Computed values

- unsupported 8-cation-layer HfO2 (110) slab cleaved from the monoclinic P21/c phase, with 1 × (O replaced by NH) on each face per 38 Å² cell: HSE06 on r2SCAN+rVV10 geometries (remark: not checked against measurements; sensitive to the arrangement of H; the k-mesh can miss a band edge) Eea relative to the bulk conduction-band edge (mean of both sides) 0.91 eV